Simulation summary

UCuP$_2$ [I4/mmm] (ε$_{biax}$ = +1.5% in the (001) plane) was studied in HSE12s, where its density of states within about 0.2 eV of the Fermi level equals 0.203 states/eV per atom, its spin polarisation near the Fermi level equals 30.31 % and its largest spin moment on one atom equals 1.836 μB.

Within PET-OMAD-S (machine-learned potential), Au2HgSnSSe3 [Cm] (remark: without LO-TO splitting) is found to have a top optical phonon of 305 cm⁻¹.

SiSb$_4$Se$_7$ [P$\bar{3}$m1] was studied in r2SCAN+rVV10, where its lattice constant a equals 3.998 Å, its lattice constant c equals 22.50 Å, its density equals 5.695 g/cm³ and its mean distance to the nearest neighbour equals 2.795 Å.

Within r²SCAN, B8 magnesium telluride (uniaxial strain ∥ [1$\bar{1}$00]: -1%) is found to have a hole mass (harmonic mean over directions) of 0.427 m_e, an energy relative to the unstrained cell of 0.565 meV/atom and a uniaxial stress, positive in tension of -0.686 GPa.

Ba2CuP2 [Cmc21] was studied in r²SCAN, where its volume equals 29 Å³ per atom.

Within HSE06+D3, C$_8$H$_{10}$ [Pbca] (biaxially strained by -4.5% in the (100) plane, cell otherwise fixed) is found to have a theoretical band gap of 6.9 eV.

C$_{20}$H$_8$S$_2$ [P2$_1$/c] (at a pressure of 4.5 GPa) was studied in HSE06+D3(BJ), where its theoretical band gap equals 2.5 eV.

Within HSE06, WCo$_7$ [Fm$\bar{3}$m] (ε$_{biax}$ = +1% in the (001) plane) is found to have a net moment of 1.6 μB per atom.

Within GGA-PBEsol, TiGeO$_4$ [P$\bar{4}$m2] is found to have a mean electron mass of 0.36 electron masses.

Within GGA-PBEsol, Ti$_4$RuFe$_3$ [P4/mmm] is found to have a volume of 13 Å³ per atom.

ZnSnCl$_6$ [R$\bar{3}$] was studied in r²SCAN, where its volume equals 23 Å³ per atom.

Cd$_4$AsSe$_2$I [Ama2] was studied in MACE-MPA-0+D3(BJ) (machine-learned potential), where its shear modulus (Hill average) equals 8.36 GPa, its Young's modulus (Hill average) equals 23.43 GPa, its highest zone-centre vibration of the computed cell equals 241.2 cm⁻¹, its energy relative to the I-42m order equals -5.286 meV/atom, its Poisson's ratio (Hill average) equals 0.400 and its longitudinal speed of sound in a polycrystal equals 3.051 km/s.

Within HISS+SOC, HfNiSi$_2$ [Pmn2$_1$] (fixed NiPtSi$_2$ cell) is found to have a density of states within about 0.2 eV of the Fermi level of 0.192 states/eV per atom.

ScSiO [R$\bar{3}$m] was studied in HSE06, where its bulk modulus equals 124 GPa.

Within rVV10, VNb$_2$WSe$_8$ [Pmm2] is found to have a density of states within about 0.4 eV of the Fermi level of 0.467 states/eV per atom, a shear modulus (Hill average) of 23.52 GPa, a Young's modulus (Hill average) of 60.22 GPa, a largest spin moment on one atom of 1.164 μB and a Poisson's ratio (Hill average) of 0.280.

In2Ga3As4Sb [I-4m2] (-1% uniaxial strain along [100]) was studied in r²SCAN, where its volume equals 26 Å³ per atom.